Computed values

Formula, Space group, Method, Formation energy [eV per atom]
Rb3TeO3F3, R3, DFT-PBEsol, -1.99